Calculated properties

We ran HSE06 hybrid DFT on the (110) surface of ZrTa2Nb3 (P4/mmm) (4.7 Å film) and found that its theoretical band gap E_g is 0.00 eV.
We ran rVV10 on FeNb2Te5S (Cm) and found that its mean atomic volume is 26.8 A^3/atom.
When the (100) surface of TiAu4 (I4/m) (9.7 Å film) is calculated with r2SCAN meta-GGA, the mean density of states in a window of roughly ±0.2 eV centred on E_F is 0.588 states/eV per atom.
We ran DFT (PBEsol) on intermetallic SrNiSn2 (P2_1/m) and found that its mean atomic volume is 23.7 A^3/atom.
We ran PBEsol+DMFT on Ni10Au2In3Co (Pmmm) and found that its largest local d moment surviving at long times in the paramagnet is 1.692 Bohr magnetons and its largest instantaneous d-shell magnetic moment is 1.930 Bohr magnetons.
When a neutral vacant Sb site (Va_Sb) (site 3 of 3) in InGa5As3Sb3 (Pmm2) (24-atom cell) is calculated with r2SCAN+D3(BJ)-ATM (remark: doubtful), the net μ_spin per cell is 0.469 Bohr magnetons and the highest spin magnetic moment among all atomic sites is 0.057 Bohr magnetons.
When LaHCl2 (R3m) is calculated with HSE06+D3(BJ), the theoretical maximum bandgap in the neighbourhood of the Fermi energy is 5.517 eV and the theoretical electronic gap between occupied and empty levels is 5.517 eV.
We ran HSE06 hybrid DFT on intermetallic Mg5Au3(100) (I4/mcm) (10.6 Å film) and found that its mean density of states in a window of roughly ±0.2 eV centred on E_F is 0.336 states/eV per atom.
We ran DFT (PBEsol) on intermetallic La2Pd2Sn(100) (P4/mbm) (15.6 Å film) and found that its mean density of states in a window of roughly ±0.2 eV centred on E_F is 0.618 states/eV per atom.
When intermetallic V2CuAu3 (Pm) is calculated with DFT (PBEsol), the volumetric mass density is 13.81 g/cc, the average nearest-neighbor distance is 2.704 Å, the lattice parameter a is 4.756 Å, the cell parameter along the b axis is 4.597 Å, the unit-cell edge length c is 4.776 Å and the β angle of the conventional unit cell is 119.4 deg.
We ran optB86b-vdW on the (010) facet of KAuSe (potassium gold selenide) (Cmcm) (16.3 Å film) and found that its ionization potential is 4.47 eV.
We ran HSE06 hybrid DFT on the (10-10) facet of HfMoSi (hafnium molybdenum silicide) (P-62m) (18.2 Å film) and found that its mean density of states in a window of roughly ±0.2 eV centred on E_F is 0.615 states/eV per atom.
We ran r2SCAN meta-GGA on the (001) surface of AuAg (Pmma) (15.0 Å film) and found that its work function Φ is 4.95 eV.
When the (001) facet of YWN3 (yttrium tungsten nitride) (C2/c) (8.7 Å film) is calculated with TM, the ionization potential is 5.52 eV.
Experiment gives undoped BN (zincblende, F-43m) a band gap of 6.4 eV (300 K, indirect). We ran DFT (PBEsol) on substitutional C on the N site (C_N) in BN (F-43m) (1 in 27) (remark: doubtful: the moment doesn't fit the electron count, so bands are partly filled on this k-mesh) and found that its theoretical maximum bandgap in the neighbourhood of the Fermi energy is 3.908 eV and its theoretical electronic gap between occupied and empty levels is 0.000 eV.
We ran PET-OMAD-S (machine-learned potential) on Sn2SiSe3S (Cm) and found that its mean atomic volume is 27.7 A^3/atom.
We ran DFT (PBEsol) on the (11-20) facet of HgSnS (mercury tin sulfide) (P3m1) (9.9 Å film) and found that its ionization potential is 4.43 eV.
When intermetallic Ta2WMo8 (C2/m) is calculated with MACE-MPA-0 (machine-learned potential), the formation energy is -0.08 eV per atom.
We ran DFT (PBEsol) on Zr2GaC (zirconium gallium carbide) (R3m) and found that its mean atomic volume is 16.6 A^3/atom.
When intermetallic Fe5Ni7 (C2/m) is calculated with r2SCAN meta-GGA, the speed of sound (longitudinal, polycrystalline) is 5.724 km/s, the shear sound speed (polycrystalline) is 2.748 km/s and the Debye temperature from elastic wave velocities is 412.3 K.
We ran DFT (PBEsol) on intermetallic VCrPd14 (P4/mmm) (remark: doubtful) and found that its mean density of states in a window of roughly ±0.4 eV centred on E_F is 1.223 states/eV per atom, its spin polarization near the Fermi level is 8.70 % and its highest spin magnetic moment among all atomic sites is 2.603 Bohr magnetons.
We ran rev-vdW-DF2 on a neutral N interstitial in TiNb3C3 (R3m) (28-atom cell, from the pure elements) (remark: doubtful: it includes the strain energy of another functional's geometry) and found that its formation enthalpy is -3.31 eV.
When Ge substituting for Si in La5Si2Sb (Fmmm) (1 in 8) is calculated with SOGGA (remark: doubtful: it includes the strain energy of another functional's geometry), the substitution energy is -0.22 eV.
When the (110) facet of Ag2MnCr2S6 (silver manganese chromium sulfide) (C2/m) (10.1 Å film) is calculated with DFT (PBEsol), the ionization potential is 5.09 eV.